Ba₂In (Pnma) by r2SCAN+rVV10 -> E_form -0.43 eV/atom
AlGa₂N₃ (Imm2) by r2SCAN+D4 -> E_form -1.02 eV/atom
Mn₅PdS₈ (F4̄3m) by r²SCAN -> E_form -0.84 eV/atom
LuO₆TaTi (P2₁/c) by PBE0 -> E_form -3.32 eV/atom
CuSbTe2 (Pnma) by r2SCAN+rVV10 -> E_form -0.08 eV/atom
AlO₃Sm (Pnma) by r2SCAN+rVV10 -> E_form -3.69 eV/atom [measured: formation enthalpy = -3.7104 eV/atom (perovskite, 298 K)]
Mo₂S₃Se (P3m1) by r2SCAN+rVV10 -> E_form -0.93 eV/atom
cubic CdO₂ by r2SCANh -> E_form -0.66 eV/atom